When trigonal ZnS in No. 156 is calculated with HSE, the lowest optical phonon at the zone centre (negative if imaginary) is 27.76 cm⁻¹.
When orthorhombic Co4Al2InGe in No. 47 is calculated with PET-OMat-S (machine-learned potential), the formation energy is -0.25 eV per atom.
When monoclinic Cr2GaC in No. 12 is calculated with PBEsol+SOC, the net magnetic moment is 0.48 μB per atom.
When trigonal In3AlPN3 in No. 156 is calculated with r²SCAN (remark: without LO-TO splitting), the highest zone-center phonon frequency is 706 cm⁻¹.
When SrCuSi in P63/mmc is calculated with PET-OMat-S (machine-learned potential) (remark: without LO-TO splitting), the highest zone-center phonon frequency is 280 cm⁻¹.
We ran r²SCAN on kesterite-type Cu2MnGeS4 and found that its volume is 19.0 Å³ per atom.
We ran GGA-PBEsol on rhombohedral Cd5S3SeTe in No. 160 and found that its volume is 27.1 Å³ per atom.
When orthorhombic Ta3Mn in No. 65 (at the lattice parameters of W3Mn) is calculated with PBEsol+DMFT, the largest lasting moment of a d shell in the paramagnet is 0.536 μB, the largest instantaneous moment of a d shell is 2.050 μB and the mass enhancement of the quasiparticles is 1.224.
We ran r²SCAN on tetragonal Pd2AgGa in No. 123 and found that its volume is 15.2 Å³ per atom.
We ran r2SCAN+SOC on ZnSnS2 in C2/m (remark: doubtful: it includes the strain energy of another functional's geometry) and found that its formation energy is -0.48 eV per atom.
We ran r²SCAN on orthorhombic Na2SnGeTe4 in No. 42 and found that its formation energy is -0.47 eV per atom.
When trigonal In2Al4N3As3 in No. 156 is calculated with r²SCAN, the formation energy is -0.42 eV per atom.
We ran DFT-LDA on tetragonal PdPtNi8 in No. 83 and found that its net magnetic moment is 0.57 μB per atom.
When monoclinic Mg2C3 in No. 12 (ε_[001] = +2.4%, uniaxial) is calculated with DFT-LDA, the lowest optical phonon at the zone centre (negative if imaginary) is 233.4 cm⁻¹.
When GeNH6F in R3m is calculated with r2SCAN+D3(BJ)+SOC, the volume is 10.1 Å³ per atom.
When RbCu2AgTeSe in Cm is calculated with HSE, the calculated band gap is 2.43 eV.
When MgScNO in P4/mmm is calculated with MACE-MPA-0 (machine-learned potential), the volume is 10.8 Å³ per atom.
When trigonal RbPbSbCl6 in No. 149 is calculated with PET-OMat-S (machine-learned potential), the shear modulus (Hill average) is 4.15 GPa, the Young's modulus (Hill average) is 11.07 GPa, the elastic constant C11 is 22.49 GPa, the elastic constant C12 is 14.14 GPa, the elastic constant C13 is 7.59 GPa and the elastic constant C33 is 10.23 GPa.
When trigonal NaTl2GaF6 in No. 164 is calculated with GGA-PBEsol (remark: doubtful), the hole mass (harmonic mean over directions) is 2.075 m_e.
When tetragonal In2Al in No. 123 is calculated with r²SCAN, the density is 5.952 g/cm³, the mean distance to the nearest neighbour is 3.023 Å, the lattice constant a is 3.161 Å, the lattice constant c is 7.164 Å and the mean distance from the In site to its 9 nearest neighbours is 3.096 Å.
We ran GFN1-xTB (tight binding) on Ag4ICl3 in Pm-3m and found that its hole mass (harmonic mean over directions) is 0.551 m_e, its shear modulus (Hill average) is 11.45 GPa, its Young's modulus (Hill average) is 32.22 GPa, its highest zone-centre vibration of the computed cell is 165.4 cm⁻¹, its Poisson's ratio (Hill average) is 0.407 and its longitudinal speed of sound in a polycrystal is 3.546 km/s.
We ran GGA-PBEsol on trigonal PtAu2Cu9 in No. 164 and found that its volume is 12.6 Å³ per atom.
We ran HSE on orthorhombic Nb5Pt3 in No. 65 (remark: without LO-TO splitting) and found that its highest zone-center phonon frequency is 243 cm⁻¹.
When MnGa in Pm-3m is calculated with r²SCAN, the density of states within about 0.2 eV of the Fermi level is 0.538 states/eV per atom, the mean Fermi velocity is 4.979 10⁵ m/s, the spin polarisation near the Fermi level is -55.94 % and the largest spin moment on one atom is 3.587 μB.